| Crystal | Symmetry | Case | Functional | Result |
|---|---|---|---|---|
| tantalum arsenide | R3m, no. 160 | - | HSEsol | DOS near E$_{F}$ (about ±0.2 eV) 0.337 states/eV per atom; mean Fermi velocity ⟨v$_{F}$⟩ 3.953 10⁵ m/s |
| Al4 Cd1 P4 Te1 | R3m, no. 160 | uniaxial [11$\bar{2}$0] strain of -2% | DFT-r2SCAN | E$_{strain}$ 3.278 meV per atom; uniaxial stress (+ tensile, − compressive) -2.329 GPa |